Calculated properties

LaPtNiAl (space group R3m) was studied in DFT-PBEsol, where its electronic density of states near the Fermi level (within about 0.4 eV) equals 0.570 states/eV per atom.

Mg4Pt3 (space group R-3m) was studied in DFT-HSE06, where its electronic density of states near the Fermi level (within about 0.4 eV) equals 0.279 states/eV per atom.

SrMg2PtIn (space group I4mm) was studied in r2SCAN+SOC, where its electronic density of states near the Fermi level (within about 0.4 eV) equals 0.500 states/eV per atom.

A neutral Cu-on-Ga antisite (8-fold site) in Ir4CuGa3 (space group I4/mmm) (32-atom cell) was studied in DFT-HSE06, where its electronic density of states near the Fermi level (within about 0.4 eV) equals 0.287 states/eV per atom.

La$_2$Au$_4$Al$_3$Si (space group P$\bar{4}$m2) was studied in r2SCAN+rVV10+SOC, where its electronic density of states near the Fermi level (within about 0.4 eV) equals 0.448 states/eV per atom.

Zr$_\text{Ba}$ (14-fold site) in Ba$_2$Mg$_3$Si$_4$ (space group P$\bar{1}$) (1/8 substitution) was studied in MS0, where its electronic density of states near the Fermi level (within about 0.4 eV) equals 0.301 states/eV per atom.

Within r2SCAN-L, Pd$_2$Ge$_3$ (space group Pnma) is found to have an electronic density of states near the Fermi level (within about 0.4 eV) of 0.258 states/eV per atom.

Within DFT-PBEsol, Pt$_5$Ni$_3$ (space group P4/mmm) is found to have an electronic density of states near the Fermi level (within about 0.4 eV) of 1.468 states/eV per atom, a spin polarization near E$_F$ of -30.54 % and a largest local magnetic moment (spin contribution) of 0.779 μ_B.

Nb2W2S5Te3 (space group P3m1) was studied in HSE06+D3(BJ), where its electronic density of states near the Fermi level (within about 0.4 eV) equals 0.389 states/eV per atom.

V$_\text{Pt}^{0}$ (next to 4 Mg and 8 Pt) in MgPt$_6$Bi (space group P4/mmm) (32-atom simulation cell) was studied in DFT-HSE06, where its electronic density of states near the Fermi level (within about 0.4 eV) equals 0.375 states/eV per atom.

NbCo$_2$Cu (space group Fm$\bar{3}$m) was studied in WC, where its electronic density of states near the Fermi level (within about 0.4 eV) equals 0.609 states/eV per atom.

V$_\text{Pd}^{0}$ in CoPdAs$_6$ (space group C2/m) (32-atom simulation cell) was studied in DFT-r2SCAN, where its electronic density of states near the Fermi level (within about 0.4 eV) equals 0.304 states/eV per atom.

P$_\text{B}$ (site 2 of 3) in Mg$_2$Al$_3$B$_{10}$ (space group P6/mmm) (with 10% phosphorus) was studied in DFT-PBEsol, where its electronic density of states near the Fermi level (within about 0.4 eV) equals 0.128 states/eV per atom.

Fe$_\text{Ru}$ in Ba$_3$CaRu$_2$O$_9$ (space group P$\bar{3}$m1) (with 25% iron) was studied in LAK, where its electronic density of states near the Fermi level (within about 0.4 eV) equals 0.043 states/eV per atom, its total magnetic moment per cell equals 0.013 μ_B and its largest local magnetic moment (spin contribution) equals 2.627 μ_B.

Pb$_\text{Tl}$ in Li$_2$Tl (space group Cmcm) (1/12 substitution) was studied in SOGGA, where its electronic density of states near the Fermi level (within about 0.4 eV) equals 0.275 states/eV per atom.

Ga2GeBi (space group I-42d) was studied in DFT-HSE06, where its electronic density of states near the Fermi level (within about 0.4 eV) equals 0.434 states/eV per atom.

Al substituting for Si (site 2 of 4) in TaW4Ge2Si8 (space group I4/mmm) (12.5% Al) was studied in r2SCAN+SOC, where its electronic density of states near the Fermi level (within about 0.4 eV) equals 0.225 states/eV per atom.

Mg$_5$LaY$_2$ (space group I4/mmm) was studied in DFT-HSE06, where its electronic density of states near the Fermi level (within about 0.4 eV) equals 0.589 states/eV per atom.

Within optPBE-vdW, a neutral O vacancy in Sr2CuO2Cl2 (space group I4/mmm) (35-atom cell) is found to have an electronic density of states near the Fermi level (within about 0.4 eV) of 0.103 states/eV per atom.

Within DFT-HSE06, Ba$_3$Pt$_4$Zn$_7$ (space group P$\bar{1}$) is found to have an electronic density of states near the Fermi level (within about 0.4 eV) of 0.355 states/eV per atom.

Within DFT-HSE06, In$_\text{Sc}$ in ScZr$_4$N$_4$ (space group I4/m) (1/4 substitution) is found to have an electronic density of states near the Fermi level (within about 0.4 eV) of 0.316 states/eV per atom.

Within DFT-HSE06, Zr$_\text{Hf}$ in Hf$_4$Ir$_3$Cu (space group I4/mmm) (with 5% zirconium) (remark: doubtful: the cells may differ in a second way, such as a distortion that only some of them made, so their differences needn't come from the stated change) is found to have an electronic density of states near the Fermi level (within about 0.4 eV) of 0.359 states/eV per atom.

Tl$_\text{Sn}$ in tetragonal stannous oxide (with 5% thallium) was studied in DFT-HSE06, where its electronic density of states near the Fermi level (within about 0.4 eV) equals 0.062 states/eV per atom.

Co substituting for Ni in Ni2Si3 (space group P63/mmc) (1 in 12) was studied in OFR2, where its electronic density of states near the Fermi level (within about 0.4 eV) equals 0.292 states/eV per atom.

Within DFT-r2SCAN, a neutral Ge vacancy (site 2 of 13) in SnGe13 (space group P1) (28-atom cell) is found to have an electronic density of states near the Fermi level (within about 0.4 eV) of 0.182 states/eV per atom.

Within DFT (LDA), Hf$_4$Pt$_3$Au (space group Pm) is found to have an electronic density of states near the Fermi level (within about 0.4 eV) of 0.676 states/eV per atom.

CaLaN$_4$ (space group C2) was studied in DFT-r2SCAN, where its electronic density of states near the Fermi level (within about 0.4 eV) equals 0.453 states/eV per atom.

V$_\text{Cu}^{0}$ (6-fold site) in YCu$_6$Ge$_2$ (space group P4/mmm) (36-atom simulation cell) was studied in DFT-r2SCAN, where its electronic density of states near the Fermi level (within about 0.4 eV) equals 0.317 states/eV per atom.

Within DFT-HSE06, V$_\text{La}^{0}$ in LaYBi (space group P4/nmm) (24-atom simulation cell) is found to have an electronic density of states near the Fermi level (within about 0.4 eV) of 0.705 states/eV per atom.

Si$_\text{Al}$ (site 2 of 4) in Hf$_3$NbAl$_8$ (space group Cm) (1/24 substitution) was studied in OFR2, where its electronic density of states near the Fermi level (within about 0.4 eV) equals 0.445 states/eV per atom.

BaGa (space group I4/mmm) was studied in TPSS (remark: doubtful: the cells may differ in a second way, such as a distortion that only some of them made, so their differences needn't come from the stated change), where its electronic density of states near the Fermi level (within about 0.4 eV) equals 0.732 states/eV per atom.

CaNbIr$_2$Al (space group F222) was studied in DFT-r2SCAN, where its electronic density of states near the Fermi level (within about 0.4 eV) equals 0.686 states/eV per atom.